Computed values

PBE+D3(BJ) gives an As-on-O substitution in GeN2OSi (space group No. 4) (As doping level: 25%) a total spin magnetic moment of the cell of 1 μB and a maximum local spin moment of 0.925 μB. PBEsol predicts that a neutral missing In atom (site 2 of 2) in defect chalcopyrite In2Se4Zn (biaxial ε∥ = -1% on (001), 35 atoms/cell) has a total spin magnetic moment of the cell of 1 μB and a maximum local spin moment of 0.120 μB. PBEsol gives a neutral missing Bi atom in Bi2O2Se (space group No. 139) (supercell of 25 atoms) (remark: doubtful: the moment doesn't fit the electron count, so bands are partly filled on this k-mesh) a total spin magnetic moment of the cell of 1.439 μB and a maximum local spin moment of 0.117 μB. r²SCAN+rVV10 gives a F-on-O substitution (site 1 of 2) in Al3O6Sc (space group No. 146) (1 of 24 replaced) a total spin magnetic moment of the cell of 1 μB and a maximum local spin moment of 0.217 μB. r2SCAN gives a neutral missing Pb atom (site 2 of 4) in Pb4S3SnTe2 (space group No. 8) (supercell of 30 atoms) (remark: doubtful) a total spin magnetic moment of the cell of 0.444 μB and a maximum local spin moment of 0.027 μB. PBE predicts that a La-on-Hf substitution in HfNa2O4Zn (space group No. 12) (La doping level: 16.7%) (remark: doubtful) has a total spin magnetic moment of the cell of 0.332 μB and a maximum local spin moment of 0.073 μB. PBEsol gives neutral antisite As on the In sublattice (site 1 of 2) in ordered In0.75Ga0.25P0.5As0.5 (space group No. 38) (supercell of 32 atoms) a total spin magnetic moment of the cell of 0.098 μB and a maximum local spin moment of 0.013 μB. PBEsol gives a N-on-O substitution in cubic BaO3Zr (N doping level: 4.17%) a total spin magnetic moment of the cell of 1 μB. LAK gives an As-on-Te substitution (next to 3 Mo) in ordered W0.5Mo0.5S1.5Te0.5 (space group No. 156) (As doping level: 16.7%) (remark: doubtful: the k-mesh, or the interpolation on it, may be too coarse) a total spin magnetic moment of the cell of 0.375 μB and a maximum local spin moment of 0.089 μB. PBE predicts that a Sb-on-S substitution (4-fold site) in Ag5Cl2PS4 (space group No. 38) (1 of 12 replaced) (remark: doubtful) has a total spin magnetic moment of the cell of 0.333 μB and a maximum local spin moment of 0.131 μB. r2SCAN predicts that a Hf-on-Sb substitution (site 1 of 2) in Bi2GeSb2Te7 (space group No. 156) (1 of 6 replaced) (remark: doubtful) has a total spin magnetic moment of the cell of 0.474 μB and a maximum local spin moment of 0.068 μB. RPBE+D3 predicts that a Se-on-I substitution in Cl2INa3 (space group No. 164) (1 of 4 replaced) (remark: doubtful) has a total spin magnetic moment of the cell of 1 μB. revPBE gives a Sb-on-Sn substitution in gamma-F2Sn (space group No. 92) (1 of 8 replaced) a total spin magnetic moment of the cell of 0.999 μB and a maximum local spin moment of 0.289 μB. PBE predicts that Ga substituting for Si (site 1 of 2) in SnGe3Si2N8 (space group Pm) (1 in 4) (remark: doubtful) has a total spin magnetic moment of the cell of 0.001 μB and a maximum local spin moment of 0.000 μB. PBEsol+U gives a Ni-on-Mn substitution in rutile-type F2Mn (1 of 8 replaced) a total spin magnetic moment of the cell of 3 μB and a maximum local spin moment of 4.682 μB. PW91 predicts that a Cl-on-O substitution in xenotime-type LaO4P (1 of 24 replaced) has a total spin magnetic moment of the cell of 1 μB and a maximum local spin moment of 0.501 μB. PBEsol predicts that a Nb-on-Zr substitution in ferroelectric orthorhombic O2Zr (Nb doping level: 12.5%) has a total spin magnetic moment of the cell of 1 μB. PBEsol predicts that a N-on-O substitution (next to 2 Ti) in O8SiTi3 (space group No. 115) (1 of 16 replaced) has a total spin magnetic moment of the cell of 1 μB. LDA predicts that neutral interstitial Ga in ordered Ga0.5Al0.5N (space group No. 8) (supercell of 48 atoms) has a total spin magnetic moment of the cell of 1 μB and a maximum local spin moment of 0.301 μB. PBE gives neutral interstitial Cs in AgCl6CrCs2 (space group No. 164) (supercell of 30 atoms) a total spin magnetic moment of the cell of 10 μB and a maximum local spin moment of 3.597 μB. LDA gives a Co-on-Al substitution (site 1 of 3) in ordered In0.5Al0.5N (space group No. 156) (1 of 9 replaced) a total spin magnetic moment of the cell of 3.988 μB and a maximum local spin moment of 2.668 μB. revPBE gives the neutral Cu interstitial in Ba2HfO4 (space group No. 139) (supercell of 35 atoms) a total spin magnetic moment of the cell of 1 μB and a maximum local spin moment of 0.333 μB. PBEsol gives an Y-on-Ca substitution in ordered Ba0.5Ca0.5WO4 (space group No. 82) (1 of 4 replaced) a total spin magnetic moment of the cell of 1 μB and a maximum local spin moment of 0.128 μB. RPBE gives Ge substituting for P in hexagonal Na3P (space group P63/mmc) (1 in 6) a total spin magnetic moment of the cell of 1 μB and a maximum local spin moment of 0.223 μB. r2SCAN gives Se substituting for Br (5-fold site) in tetragonal CsAuBr3 perovskite (space group I4/mmm) (1 in 18) a total spin magnetic moment of the cell of 1 μB and a maximum local spin moment of 0.397 μB. PBEsol predicts that a neutral missing Si atom in rutile-type O2Si (supercell of 24 atoms) (remark: doubtful: the moment doesn't fit the electron count, so bands are partly filled on this k-mesh) has a total spin magnetic moment of the cell of 3.11 μB and a maximum local spin moment of 0.446 μB. LAK predicts that Pt substituting for Au (site 2 of 2) in KAuCl4 (space group P21/c) (1 in 4) has a total spin magnetic moment of the cell of 1 μB and a maximum local spin moment of 0.633 μB. r²SCAN+rVV10 predicts that Cu substituting for Zn (site 2 of 2) in MgZn4O5 (space group I4/mmm) (1 in 20) has a total spin magnetic moment of the cell of 1 μB and a maximum local spin moment of 0.662 μB. PBE predicts that a Bi-on-Si substitution (site 1 of 2) in N8Si5Zr (space group No. 82) (1 of 10 replaced) (remark: doubtful) has a total spin magnetic moment of the cell of 0.334 μB and a maximum local spin moment of 0.062 μB. r2SCAN predicts that a N-on-O substitution in normal spinel O4SnZn2 (N doping level: 12.5%) has a total spin magnetic moment of the cell of 1 μB and a maximum local spin moment of 0.449 μB. PBEsol gives a neutral Al vacancy in wurtzite AlN (space group P63mc) (36-atom cell) (remark: doubtful) a total spin magnetic moment of the cell of 3.001 μB. PBEsol predicts that As substituting for O (site 5 of 6) in TaNbO5 (space group P2/m) (5% As) (remark: doubtful) has a total spin magnetic moment of the cell of 1.003 μB.